- BaSrZr2O6 in P4/mmm, tetragonal, +3.6% biaxial strain in the (001) plane, other dimensions held: DFT-LDA (remark: doubtful) directional harmonic mean hole mass ⟨1/mh*⟩⁻¹ 1.299 m0